DFT results

At the WC level, Ca$_3$PbSe$_4$ (I4/mmm) (remark: doubtful: it includes the strain energy of another functional's geometry) shows a formation energy of -1.8 eV/atom.
At the r2SCAN+D3(BJ) level, tetragonal calcium titanium trioxide (I4/mcm) (+0.75% [110] uniaxial strain) shows an energy relative to the unstrained cell of 0.579 meV/atom and a uniaxial stress, positive in tension of 2.220 GPa.
At the OFR2 level, Ag$_2$FeSe$_2$O$_6$ (R-3m) (remark: not the ground state) shows a net magnetic moment of 0.4 μB/atom.
According to MACE-MPA-0+D3(BJ) (machine-learned potential), C$_3$H$_5$ClN$_2$S (P2$_1$/c) (remark: doubtful: it relaxed to a cell whose proportions differ from the given one's by over 8%) has a bulk modulus of 15 GPa.
At the rVV10 level, Sn4SSe6Te (P3m1) (+3% uniaxial strain along [11-20]) shows a density of states within about 0.4 eV of the Fermi level of 0.271 states/eV per atom, an energy relative to the unstrained cell of 4.713 meV/atom and a uniaxial stress, positive in tension of 1.722 GPa.
At the DFT (LDA) level, ZrIrAs (P4/nmm) shows a theoretical band gap of 0.0 eV.
At the DFT (r2SCAN) level, Ba$_6$MgAu (I4/mmm) shows a lattice constant a of 5.990 Å, a lattice constant c of 22.45 Å, a density of 4.309 g/cm³ and a mean distance to the nearest neighbour of 3.743 Å.
According to DFT (LDA), K$_2$PdS$_2$ (Pbam) has a theoretical band gap of 1.0 eV.
According to hybrid DFT (HSE06), Ga$_4$SiC$_4$ (P6$_3$mc) (keeping the Al$_4$SiC$_4$ lattice) has a theoretical band gap of 2.0 eV.
According to SOGGA, Ba6Re2N6O (R-3) (-0.8% biaxial strain in the (0001) plane) has a density of states within about 0.4 eV of the Fermi level of 0.552 states/eV per atom and a largest spin moment on one atom of 0.000 μB.
According to DFT (r2SCAN), In3BP4 (Imm2) (+2.4% biaxial strain in the (001) plane) has a lattice constant a of 3.917 Å, a lattice constant b of 12.24 Å, a lattice constant c of 7.830 Å, a density of 4.240 g/cm³, a mean distance to the nearest neighbour of 2.306 Å and a shortest distance from P to its first shell of neighbours of 1.786 Å.
According to MACE-MPA-0 (machine-learned potential), CrRh$_2$ (Pnma) (remark: without LO-TO splitting) has a highest zone-center phonon frequency of 224 cm-1.
At the PET-MAD-S 1.6 (machine-learned potential) level, Sr$_2$Te$_3$ (P-1) shows a lowest optical phonon at the zone centre (negative if imaginary) of 55.41 cm⁻¹.
According to r2SCAN+rVV10, MoTaS$_4$ (P-6m2) (-0.5% [0001] uniaxial strain) has a lattice constant a of 3.254 Å, a lattice constant c of 12.27 Å, a density of 5.980 g/cm³, a mean distance to the nearest neighbour of 2.437 Å, a shortest distance from Mo to its first shell of neighbours of 2.422 Å and a longest distance from Mo to its first shell of neighbours of 2.422 Å.
At the DFT (PBEsol) level, Au$_4$Ga$_4$TeSe$_7$ (Pm) shows a theoretical band gap of 0.9 eV.
At the PBEsol+DMFT level, CsCl-type RhIn (+0.5% [111] uniaxial strain) shows a largest lasting moment of a d shell in the paramagnet of 0.094 μB, a largest instantaneous moment of a d shell of 1.144 μB and a mass enhancement of the quasiparticles of 1.143.